| crystal | space group | case | method | remark | result |
|---|---|---|---|---|---|
| Rh2PtCu3 | Amm2, orthorhombic | +2.25% shear deformation between [100] and [010] | GGA-PBEsol | - | lowest zone-center optical phonon frequency (negative if imaginary) 117.9 cm-1 |
| SnCd5Se5Te | P3m1, trigonal | - | TPSS | doubtful: it includes the strain energy of another functional's geometry | enthalpy of formation -0.47 eV/atom |
| Cr4AlInB4 | C2/m, monoclinic | - | SevenNet-l3i5 (machine-learned potential) | - | cell volume per atom 10.3 Å^3/atom |
| NiAg2In | I4/mmm, tetragonal | in the AuAg2In lattice | HSE06 | - | net spin moment 0.23 μB/atom |